DFT results

compound  symmetry  system  theory  remark  result
La₄PTe₃  R3̄m, #166  -  r2SCAN  -  mean atomic volume 32.5 Å^3/atom
SnPb₇Se₄Te₄  Pm, #6  -0.8% biaxial strain parallel to (010)  rev-vdW-DF2  doubtful: the gap is so narrow that the bands may be inverted  m_h* (harmonic average over directions) 0.098 m_0
LiSc2NbO6  R3  -  MS2  doubtful: it includes the strain energy of another functional's geometry  E_form -3.12 eV per atom
ordered W₀.₅Mo₀.₅O₃  -  sheet, biaxially strained in plane by -0.8%  PBEsol  -  electron band mass 0.42 m_0
HfMo₂Si₃C₆  P3m1, #156  -  HSE06  doubtful: it includes the strain energy of another functional's geometry  E_form 0.10 eV per atom
LiTcO₄  Cmcm, #63  -  PBEsol  doubtful  m_h* (harmonic average over directions) 1.486 m_0
Ag4Cd2SiGeS8  Pm  -  PBEsol  -  mean atomic volume 21.9 Å^3/atom
FePb  P6/mmm, #191  spin-parallel state  PBEsol+SOC  -  DOS near E_F (about ±0.2 eV) 0.809 states/eV per atom; largest local magnetic moment (spin contribution) 2.280 μB; maximum magnitude of the site-projected orbital moment 0.087 μB
ordered Mg₀.₇₅Hg₀.₂₅S  P4̄3m, #215  -  HSE06  -  calculated VBM–CBM gap 3.01 eV
Hf₆NO  P3̄, #147  +1% biaxial strain parallel to (0001)  PET-MAD-S 1.6 (machine-learned potential)  -  mean atomic volume 17.4 Å^3/atom
CdMoF₆  P6₃/mmc, #194  -  r2SCAN+rVV10  -  calculated VBM–CBM gap 0.00 eV
SrNiCoSn₂  P4/nmm, #129  +1% biaxial strain parallel to (001)  CHGNet 0.3.0 (machine-learned potential)  -  E(ε) − E(0) 0.867 meV per atom; direction-averaged in-plane stress σ_ip (positive for tension) 0.699 GPa
Al₅NPAs₃  R3m, #160  under 1.5 GPa  mBJ  -  calculated VBM–CBM gap 0.64 eV
Ga₂BN₃  Imm2, #44  under 10 GPa  PBEsol  -  mean atomic volume 8.9 Å^3/atom
Ti₅In  Cmmm, #65  -0.75% axial strain in the [010] direction  PBEsol  -  mean atomic volume 17.2 Å^3/atom
InAl₂GaP₃Sb  Pm, #6  -  HSE06  -  unit-cell parameter a 7.027 Å; unit-cell parameter b 4.063 Å; length of lattice vector c 7.053 Å; density ρ 3.965 g/cm3; mean nearest-neighbour distance 2.427 Å